Simulation summary

When a neutral Ti vacancy (site 1 of 4) in Hf3ZrTi4Si8 [Pm] (32-atom cell, from the pure elements) is calculated with PET-MAD-S 1.6 (machine-learned potential), the formation energy is 3.19 eV.